tetragonal rutile O2Sn, defect pair of a niobium-on-tin substitution and a zinc-on-tin substitution (Nb_{Sn}–Zn_{Sn}) by PBE0 → complex binding energy (positive if bound) for (Nb_{Sn}–Zn_{Sn})⁺¹ formed from Nb_{Sn}⁺¹ + Zn_{Sn}⁰ 0.57 eV, complex binding energy (positive if bound) for (Nb_{Sn}–Zn_{Sn})⁰ formed from Nb_{Sn}⁺¹ + Zn_{Sn}⁻¹ 1.13 eV, complex binding energy (positive if bound) for (Nb_{Sn}–Zn_{Sn})⁻¹ formed from Nb_{Sn}⁺¹ + Zn_{Sn}⁻² 1.48 eV
2H-S2W (P63/mmc), defect pair of an oxygen-on-sulfur substitution and a sulfur vacancy (O_{S}–V_{S}) by r²SCAN → complex binding energy (positive if bound) for (O_{S}–V_{S})⁰ formed from O_{S}⁰ + V_{S}⁰ 0.05 eV, complex binding energy (positive if bound) for (O_{S}–V_{S})⁻¹ formed from O_{S}⁰ + V_{S}⁻¹ 0.06 eV